Computed values

With r²SCAN, we obtain for Al₂ScCON (R3m) a bulk modulus B of 193 GPa.
With HSE06, with r2SCAN's spin-orbit correction, we obtain for MoTeSe (P-3m1) a calculated energy gap of the cell's light-absorbing material of 0.93 eV.
With r²SCAN, we obtain for NiScSi₃ (Cmmm) an atomic volume of 15.1 Å^3/atom.
Calculations on HfMn (Pm-3m) with r²SCAN yield a modulus of rigidity (G) of 18 GPa and a modulus of elasticity of 50 GPa.
Calculations on GaPtNi₂ (P4/mmm) with r²SCAN yield an atomic volume of 12.5 Å^3/atom.
With PBEsol, we obtain for Rh₄RuHf₃ (Pbam) a total magnetic moment per atom of 0.00 μB per atom.
Calculations on RhMgGe₂ (Cmcm) with r²SCAN yield an E_form of -0.41 eV/atom.
Calculations on In₄Pt₂Ba (Pnma) with r²SCAN yield an atomic volume of 24.3 Å^3/atom.
Calculations on VReOF5·4H2O (P21) with r2SCAN+U+rVV10 yield a modulus of rigidity (G) of 28 GPa and a modulus of elasticity of 66 GPa.
With r2SCAN+rVV10, we obtain for SnPtSi (P4/nmm) an E_form of -0.38 eV/atom.
Calculations on CdMoTi₂ (P4/mmm) with r²SCAN yield an E_form of -0.13 eV/atom.
As measured, BaO (Fm-3m) has a shear modulus of 36.7 GPa. Calculations on rock salt BaO with r²SCAN yield a modulus of rigidity (G) of 37.3 GPa and a modulus of elasticity of 96.1 GPa.
With r²SCAN, we obtain for the (100) surface of AlBeH₅ (P2₁) a surface formation energy of 0.36 J/m².
With r2SCAN+rVV10, we obtain for Al₂CS (I4̄2d) a bulk modulus B of 123 GPa.
With r2SCAN+DMFT at 600 K with a fixed double counting, paramagnetic, we obtain for RuInO₄ (P2₁/c) a charge gap of the paramagnetic DMFT solution of 0.0 eV, an equal-time local moment from DMFT of 2.216 μ_B and a DMFT persistent local moment of 1.68 μ_B.
With r2SCAN+U, we obtain for CaCo2O4 (I41/a) a bulk modulus B of 129 GPa.